{"formula": "Al3 Co1 Ni1 Pt1 Zr3", "sg": "No. 143", "case": "neutral Co self-interstitial (Co_i), 27-atom host supercell", "xc": "hybrid DFT (HSE06)", "remark": "doubtful: the average over energy may be far from the value at the Fermi level itself, and can even change the other way", "DOS within ~0.4 eV of E_F [states/eV per atom]": 0.338}
{"formula": "Mn1 P1 Rh1", "sg": "No. 157", "case": "Cu at the Rh position (CuRh), 1 out of 9", "xc": "DFT (PBEsol)", "a-axis length [Å]": 6.115, "unit-cell edge length c [Å]": 3.504, "average bond length at the dopant site (4 nearest neighbors) [Å]": 2.346, "change in average atomic volume [%]": -0.978}
{"formula": "Ge4TeS3Se4", "sg": "P1", "xc": "rev-vdW-DF2", "directional harmonic mean hole mass ⟨1/m_h*⟩⁻¹ [m_e]": 0.500}
{"formula": "At2 Mn1", "sg": "No. 12", "case": "neutral Li interstitial defect (Li_i), 36-atom host supercell", "xc": "r2SCAN+rVV10", "maximum change in position of a host atom [Å]": 0.103}
{"formula": "Bi2 O6 Sr1", "sg": "No. 162", "case": "Hf at the Bi position (HfBi), 1 out of 6", "xc": "AM05", "cell spin magnetic moment [μB]": 0.999, "maximum site-projected spin moment [μB]": 0.098}
{"formula": "LaCoAl", "sg": "Pbcm", "case": "Pd substituting for Co, 1 in 8", "xc": "DFT (PBEsol)", "substitution energy [eV]": -1.2}
{"formula": "Co2Si", "sg": "Pnma", "case": "Li substituting for Co (site 1 of 2), 1 in 16", "xc": "DFT (r2SCAN)", "remark": "doubtful: it includes the strain energy of another functional's geometry", "substitution energy [eV]": 0.2}
{"formula": "Ag1 Ba2 I1 O6", "sg": "No. 148", "case": "Se at the I position (SeI), 1 out of 4", "xc": "r2SCAN+D3(BJ)", "substitution energy [eV]": 0.5}
{"formula": "B2 VRu", "sg": "No. 221", "xc": "WC", "calculated bandgap energy [eV]": 0.0, "experiment": "band gap = 0 eV (CsCl type, a metal, no gap)"}
{"formula": "As6 Sc5 Ti1", "sg": "No. 12", "case": "neutral Sc vacancy (VSc) (site 2 of 3), relative to the pure elements, supercell of 36 atoms", "xc": "DFT (PBEsol)", "remark": "doubtful", "formation energy [eV]": 4.5}
{"formula": "As1 Hf2 P1", "sg": "No. 160", "case": "(11-20)-oriented surface, 7.3 Å thick film", "xc": "DFT (r2SCAN)", "mean nearest-neighbour (NN) spacing [Å]": 2.522, "separation of the film's two opposite outermost atomic planes [Å]": 5.918, "minimum interatomic distance [Å]": 2.419}
{"formula": "Ga3 Nb1 Zr4", "sg": "No. 140", "xc": "r2SCAN+SOC", "mean atomic volume [Å³/atom]": 19}